Computed values

PET-OMAD-S (machine-learned potential) gives YCdPb in #216 a lowest zone-center optical phonon frequency (negative if imaginary) of 97.48 cm⁻¹.
PBE predicts that AgAl3 in #164 has a DOS near EF (about ±0.2 eV) of 0.331 states/eV per atom and a mean Fermi velocity ⟨vF⟩ of 10.84 10⁵ m/s.
PBE predicts that TaSiC2 in #160 has a calculated band gap of 0.00 eV.
r2SCAN gives Ti2InC in #194 (external pressure of 10 GPa) a V/N of 14.1 Å^3/atom.